Computed values

Formula & Space group & Theory & Remark & Result \\
\hline
LaMg₂NbO₆ & R3 & WC & - & directionally averaged hole effective mass (harmonic mean) 1.691 m0 \\
Al₆BGaN₈ & F4̄3m & WC & doubtful & directionally averaged hole effective mass (harmonic mean) 0.640 m0 \\
RbNaCd2P2 & P4mm & MS1 & doubtful & directionally averaged hole effective mass (harmonic mean) 0.567 m0 \\
F₆MgSi & Fm3̄m & SCAN+rVV10 & doubtful & directionally averaged hole effective mass (harmonic mean) 2.679 m0 \\
AsCl₅Rb₂ & I4mm & PBEsol & doubtful & directionally averaged hole effective mass (harmonic mean) 2.196 m0 \\
ClK₂ORb & P4/mbm & PBEsol & - & directionally averaged hole effective mass (harmonic mean) 1.067 m0; isotropic shear modulus μ (Hill approximation) 11.83 GPa; Young's modulus E in the Hill approximation 29.76 GPa; single-crystal elastic constant C11 31.66 GPa; single-crystal elastic constant C12 14.41 GPa \\
Hf₂La₂O₇ & C2/m & HSE06 & doubtful & directionally averaged hole effective mass (harmonic mean) 1.665 m0 \\
Hf2Se4IBr3 & P1 & HSE06+D3(BJ) & - & directionally averaged hole effective mass (harmonic mean) 1.308 m0; mixing energy relative to HfSe₂I₂ and HfSe₂Br₂ in the C2/m structure 6.704 meV atom⁻¹ \\
Br₅Cs₂ITi & I4mm & PBEsol & - & directionally averaged hole effective mass (harmonic mean) 0.796 m0; isotropic shear modulus μ (Hill approximation) 5.99 GPa; Young's modulus E in the Hill approximation 15.22 GPa; single-crystal elastic constant C11 20.31 GPa; single-crystal elastic constant C12 5.07 GPa \\
ordered Mg₀.₅Cd₀.₅PtO₃ & R3 & PBEsol & - & directionally averaged hole effective mass (harmonic mean) 1.944 m0; isotropic shear modulus μ (Hill approximation) 73.63 GPa; Young's modulus E in the Hill approximation 195.4 GPa; single-crystal elastic constant C11 322.1 GPa; single-crystal elastic constant C12 169.4 GPa \\
CGe₂Pt₃Zr₃ & I4̄m2 & PBEsol & - & directionally averaged hole effective mass (harmonic mean) 0.298 m0; isotropic shear modulus μ (Hill approximation) 35.43 GPa; Young's modulus E in the Hill approximation 99.05 GPa; single-crystal elastic constant C11 230.3 GPa; single-crystal elastic constant C12 105.5 GPa \\
SrMg3SnN4 & Cm & optB86b-vdW & doubtful & directionally averaged hole effective mass (harmonic mean) 1.160 m0 \\
CaCs₂F₂H₂ & I4/mmm & LDA & - & directionally averaged hole effective mass (harmonic mean) 1.140 m0 \\
Cl₄K₂Ni & P4/mmm & PBEsol & doubtful & directionally averaged hole effective mass (harmonic mean) 5.204 m0 \\
ordered Cs₀.₅K₀.₅CdAs₀.₇₅P₀.₂₅ & Cm & r2SCAN & - & directionally averaged hole effective mass (harmonic mean) 0.070 m0; frequency of the highest optical mode at Γ in the computed cell 273.5 1/cm; mixing energy relative to CsKCd₂P₂ and CsKCd₂As₂ in the P3̄m1 structure 2.064 meV atom⁻¹ \\
ordered CaSn₀.₅Ge₀.₅S₂ & P2/m & PBEsol & - & directionally averaged hole effective mass (harmonic mean) 0.344 m0; isotropic shear modulus μ (Hill approximation) 37.34 GPa; Young's modulus E in the Hill approximation 93.64 GPa; isotropic Poisson ratio (VRH) 0.254; longitudinal sound speed in the polycrystalline material 5.519 km s⁻¹ \\
NaPt2Se3 & R-3m & PBEsol & - & directionally averaged hole effective mass (harmonic mean) 0.641 m0; isotropic shear modulus μ (Hill approximation) 13.96 GPa; Young's modulus E in the Hill approximation 36.96 GPa; single-crystal elastic constant C11 87.62 GPa; single-crystal elastic constant C12 31.12 GPa \\
CdMg₂O₆Zn₃ & P1 & PBEsol & - & directionally averaged hole effective mass (harmonic mean) 0.779 m0; isotropic shear modulus μ (Hill approximation) 35.97 GPa; Young's modulus E in the Hill approximation 98.63 GPa; frequency of the highest optical mode at Γ in the computed cell 552.8 1/cm; mixing energy relative to MgZn₂O₃ and MgCd₂O₃ in the Cc structure 9.779 meV atom⁻¹; isotropic Poisson ratio (VRH) 0.371 \\
Li₂PbSb₂Sr & P3̄m1 & PBEsol & - & directionally averaged hole effective mass (harmonic mean) 0.224 m0; isotropic shear modulus μ (Hill approximation) 27.52 GPa; Young's modulus E in the Hill approximation 66.54 GPa; single-crystal elastic constant C11 80.53 GPa; single-crystal elastic constant C12 18.13 GPa \\
Ba₅MgS₆ & C2/m & r2SCAN & - & directionally averaged hole effective mass (harmonic mean) 0.630 m0 \\
GeLi₂MoN₄ & I4̄ & SOGGA & doubtful & directionally averaged hole effective mass (harmonic mean) 1.263 m0 \\
ZrPtGe & F-43m & r2SCAN & - & directionally averaged hole effective mass (harmonic mean) 0.362 m0 \\
AuAlSe2 & Pccm & r²SCAN+D3(BJ) & - & directionally averaged hole effective mass (harmonic mean) 0.335 m0; frequency of the highest optical mode at Γ in the computed cell 441.2 1/cm \\
Br₂Cl₂CsInRb₂ & P2/m & r2SCAN & doubtful & directionally averaged hole effective mass (harmonic mean) 2.203 m0 \\